Calculated properties

FeBiO3 [R3c, #161], biaxially strained by +1.5% in the (0001) plane by rSCAN (remark: not the ground state) => magnetic moment 0.98 μB/atom [measured: FeBiO3 (perovskite): saturation moment per atom = 0.01 μB (in a saturating field, 5 K, weak ferromagnetism of canted antiferromagnet, epitaxial film, SQUID magnetometry)]
PbSnGe2Si16 [Pm, #6], biaxially strained by +3% in the (001) plane by PET-OMat-S (machine-learned potential) => energy relative to the unstrained cell 19.74 meV/atom, mean in-plane stress, positive in tension 4.436 GPa